Simulation summary

crystal & symmetry & system & theory & remark & result \\
\hline
hexagonal Ba1 Pd5 & No. 191 & r2SCAN-relaxed structure & HSE06 & - & ballistic conductance per unit area across the (0001) plane 0.701 ×10¹⁵ S/m²; ballistic conductance per unit area across the (10$\bar{1}$0) plane 0.464 ×10¹⁵ S/m²; ballistic conductance per unit area across the (11$\bar{2}$0) plane 0.463 ×10¹⁵ S/m²; ballistic conductance per unit area across the (10$\bar{1}$1) plane 0.669 ×10¹⁵ S/m² \\
the gas-phase dissociative electron attachment e⁻ + IrOBr3 → IrBr3⁻ + O & - & - & B2GP-PLYP-D3(BJ)//ωB97X-D3(BJ) & not checked against measurements; a ground state's spin is unsure & thermodynamic threshold energy at 0 K 1.13 eV \\
the reaction CHCCHCHCHCHO* + O* → CHCCHCCHCHO* + OH* on Ru(0001) & - & - & harmonic transition-state theory on optB88-vdW//rev-vdW-DF2 & the same calculation in rev-vdW-DF2 missed its lab check on barriers & log10 of the forward rate constant in s⁻¹ at 200 °C, per site at unit coverages -2.1; log10 of the forward rate constant in s⁻¹ at 300 °C, per site at unit coverages 0.6; log10 of the forward rate constant in s⁻¹ at 400 °C, per site at unit coverages 2.5; log₁₀(k_−1/s⁻¹), reverse step, per site with θ = 1 for each reacting adsorbate, T = 300 °C 3.8 \\
the transition state of the gas-phase abstraction Ru(C2H5)Cp(CO)2 + OH → Ru(C2H4)Cp(CO)2 + H2O & - & doublet path & ωB97X-D3(BJ) & - & length of the breaking C–H bond 1.17 Å; breaking-bond C-H MBO 0.78; r_O–H (forming bond) 1.46 Å; MBO(O···H) for the bond being formed 0.27 \\
bare, unpassivated (110) RuAl & - & surface Ru atom (bonded to H, 6 Al and 4 Ru, and to C of the adsorbate; 0.1 Å above the adsorbate-free surface's top heavy atom; one of 2 alike) beside reacted GaEt3 (split into C2H5Ga (on Al and Ru) and 2 × C2H5 (on Ru)), 1.00 nm⁻² coverage & RPBE ΔSCF on r2SCAN+rVV10 geometries & its lab check passed, but had no case like this; its calibration, in a metal, may not carry over; other products may be lower & Ru 3d5/2 binding energy (referenced to the Fermi level, calibrated to one measured line) 278.77 eV \\
wurtzite AlN with silicon substituted on 6.25% of cation sites and a compensating cation-vacancy concentration of 2.08% of cation sites & - & stress-free, single Al$_{44}$Si$_3$N$_{48}$ special quasirandom structure, collective polarization reversal through the hexagonal-BN-like intermediate & r²SCAN & not checked against measurements & switching barrier E$_b$ 229.5 meV per formula unit; energy difference between the reversed and initial states at fixed dopant positions -0.3 meV per formula unit; half of the polarisation reversal 2P_s along the c-axis 136.4 μC/cm² \\
an O vacancy near the interface of amorphous HfO2 on monolayer WSe2 & - & 1.5 Å into the amorphous HfO2 from interface 2, at a site bonded to 3 Hf & TASK & one site in one model; one charge is only metastable; a nearby site is lower; a lower state of another sort isn't counted; a lower structure may be missing; the same calculation in HSE06 missed its lab check & (+2/+1) charge transition level above the VBM of monolayer WSe$_2$ 2.04 eV \\
OH-terminated α-cristobalite SiO$_2$(101) with 4.9 single Si-OH groups per nm² & - & band of the antisymmetric deformation of CH3 bonded to Si (4 modes per cell) at the reacting site after the step O-H* + SiMe2(NMe2)2 → O-SiMe2(NMe2)* + HNMe2, simulation cell of 1.6 nm² & GGA-PBEsol & not checked against measurements; the product may have lower forms; rough, from few k-points & in-plane infrared intensity I$_x$ + I$_y$ per cell 15 km/mol \\